{"formula": "BiTeCl", "sg": "P63mc", "case": "+2% biaxial strain in the (0001) plane", "xc": "revPBE+D3(BJ)", "lowest q = 0 optical phonon frequency ν_opt (minus sign if imaginary) [1/cm]": 25.54}